Calculated properties

Compound  Symmetry  Case  Functional  Bulk resistivity at room temperature [μΩ·cm]
Mo2Nb2CN3  #25  on the lattice of Ta2Nb2CN3  DFT-PBEsol  18.8
V6GeAs  #200  -  DFT-PBEsol  87.7
TiCuZnAl  #216  on the lattice of TiPdZnAl  DFT-PBEsol  27.5
MgNbCuNi  #216  -  DFT-PBEsol  49.8
WRu2Zn  #225  -  DFT-PBEsol  20.0
ordered Hf0.5Zr0.5B2  #47  -  DFT-r2SCAN  5.1
Hf4RhPd  P4/mmm  -  DFT-r2SCAN  28.4
IrPt3  #65  -  DFT-r2SCAN  13.2